r²SCAN predicts that Ca2Ag2F7 [C2/m] has an average volume of silver atoms by Bader partitioning of 20.0 Å³, an average volume of calcium atoms by Bader partitioning of 12.6 Å³ and an average volume of fluorine atoms by Bader partitioning of 17.5 Å³.
r2SCAN+rVV10 predicts that thallium(III) iodate [#148] has an occupation n_2p per O atom of 4.9 and a centre of gravity of the occupied O 2p states with respect to the top of the valence band of -2.13 eV.
r²SCAN predicts that AgCr₄InSe₈ [#216] has a Curie point temperature of 190 K, a mean-field transition temperature T_MF of 355 K, a Θ_CW of 355 K, an energy width of the spin-wave spectrum of 82 meV, a spin wave stiffness D of 112 meV Å² and an A_exch of 1.7 pJ/m. In experiments on Ag0.5In0.5Cr2Se4 (alloy), the Curie temperature is 50 K.
r²SCAN predicts that magnesium aluminate [#160] has a linear pressure coefficient of E_g of 45.2 meV/GPa, a theoretical slope of E_g versus the natural logarithm of volume of -9.03 eV, a theoretical a_V (lowest direct gap) of -8.99 eV and a bulk modulus under hydrostatic loading of 200 GPa. In experiments on MgAl2O4 (spinel, Fd-3m), the bulk modulus is 196.9 GPa.